Computed values

Q: What does r2SCAN+rVV10 give for a top Ga atom (originally bonded to 3 O) carrying 3 Cl and 1 NH3 (the surface has 3 H on its O atoms) on unmodified β-Ga₂O₃(010) surface (1.37 nm² supercell) (remark: a state may be metastable; the surface is metastable, as it has a lower form)?
A: The net Bader charge on the Ga atom is 1.78 e, the Q_Bader(ligands, total) is -1.69 e, the displacement of the Ga atom toward the vacuum is 2.07 Å, the d_min(Ga–surface) is 1.82 Å and the residual coordination number of the Ga atom to the surface is 1.